In₂Ni₄Mg₃ [P3̄m1] was studied in r2SCAN, where its principal EFG component V_zz at the In site equals 2.48 ×10²¹ V/m², its In-site field-gradient asymmetry parameter equals 0.00, its unsigned quadrupole coupling constant (QCC) of In equals 46.3 MHz and its position of the highest-frequency peak in the indium NQR spectrum equals 7.72 MHz.
VNb₂Ra₃O₉ [P3̄m1] was studied in r2SCAN+U, where its volume per atom equals 14.3 Å³/atom.
Ba₃Ge₂As₄ [C2/c] was studied in r2SCAN+rVV10, where its average Bader volume of Ba equals 29.1 Å3, its average Bader volume of Ge equals 21.0 Å3 and its average Bader volume of As equals 37.5 Å3.
Within r2SCAN+rVV10, C₇H₁₈Br₂N₄OPdS [P1̄] is found to have a closest Pd–Br contact distance of 2.51 Å.
Within r2SCAN, Ti₄GeSe₈ [R3̄m] is found to have a shear modulus of 32.4 GPa, an elastic modulus (E) of 77.3 GPa, a Poisson coefficient of 0.19, a D_calc of 5.02 g/cc, a bulk modulus B of 40.1 GPa and a universal anisotropy index A^U of 0.79.
Within r2SCAN, Ir₅LaP₂ [Immm] is found to have an interband ε_2 averaged over 800–2500 nm of 23.
Within r2SCAN+U, NiMg₂O₃ [P3̄m1] is found to have a saturation magnetisation μ_0M_s of 0.42 T.
Within r2SCAN, PdNi₄La₂P₃ [P4̄m2] is found to have a principal EFG component V_zz at the La site of -1.34 ×10²¹ V/m², a La-site field-gradient asymmetry parameter of 0.65, an unsigned quadrupole coupling constant (QCC) of La of 6.68 MHz and a position of the highest-frequency peak in the lanthanum NQR spectrum of 1.37 MHz.
Within r2SCAN, SnRh₃Sr₂ [R3̄m] is found to have a Rh 4d electron count per atom (filled states) of 8.7, an occupied Rh 4d band center relative to the Fermi level of -1.82 eV, a Sn 5s electron count per atom (filled states) of 1.4, an occupied Sn 5s band center relative to the Fermi level of -8.06 eV, a Sn 5p electron count per atom (filled states) of 3.0 and an occupied Sn 5p band center relative to the Fermi level of -3.01 eV.
Ga₄Ir₄Ba₃ [I4̄3m] was studied in r2SCAN, where its volume per atom equals 22.4 Å³/atom.
Within r2SCAN, Al₄Pt₂Fe [R3̄m] is found to have a DOS(E_F) (with SOC) of 0.23 per eV per atom and a cohesive energy with SOC of 5.02 eV/atom.
In₅Zn [C2/m] was studied in r2SCAN, where its 450 nm reflectance equals 91 %, its 550 nm reflectance equals 91 %, its 633 nm reflectance equals 90 % and its 650 nm reflectance equals 90 %.